{"compound": "RuTeSe", "space_group": "P213", "system": "(100) face", "method": "r²SCAN+rVV10", "ionization potential (IP) [eV]": 5.1}